RPBE ΔSCF on r2SCAN+rVV10 geometries gives a surface Ni atom (bonded to 6 Al and 4 Ni, and to O of the adsorbate; 0.2 Å below the adsorbate-free surface's top heavy atom; one of 2 alike) beside reacted H2O2 (split into 2 × OH (on Al and Ni)) on pristine NiAl (110) facet (coverage 1.08 per nm²) (remark: its lab check passed, but had no case like this; other products may be lower) a BE(Ni 2p3/2) relative to the Fermi edge with single-line experimental calibration of 852.34 eV and a Ni 2p3/2 BE shift from the substrate signal of -0.53 eV.

r2SCAN ΔSCF on r2SCAN+rVV10 geometries gives a surface Ni atom (bonded to 4 Si, and to Cl of the adsorbate; 0.2 Å above the adsorbate-free surface's top heavy atom) beside reacted GaCl3 (split into Cl2Ga (on Ni and Si) and Cl (on Si)) on bare, unpassivated NiSi(010) (space group No. 62, Pnma setting, b shortest) (coverage 0.89 per nm²) (remark: its lab check passed, but had no case like this; the thin slab distorts; the surface is metastable, as it has a lower form; its calibration, in a metal, may not carry over; other products may be lower) a BE(Ni 2p3/2) relative to the Fermi edge with single-line experimental calibration of 852.82 eV.